The (001) surface of Sr4CaO5 [I4/m] (10.1 Å film) was studied in DFT (LDA), where its CBM depth below vacuum equals 1.40 eV.
Within HISS, a nanosheet of trigonal YSiTe$_3$ [P-31m] (1 layer) is found to have a CBM depth below vacuum of 4.55 eV.
The (110) surface of monoclinic PuK$_2$Cl$_6$ [C2/m] (11.7 Å film) was studied in hybrid DFT (HSE06) (remark: doubtful: the cells may differ in a second way, such as a distortion that only some of them made, so their differences needn't come from the stated change), where its CBM depth below vacuum equals 5.14 eV.
The (10-10) surface of NiGaF6 [R-3] (5.6 Å film) was studied in hybrid DFT (HSE06) (remark: doubtful: this k-mesh is coarse for a metal), where its CBM depth below vacuum equals 7.86 eV.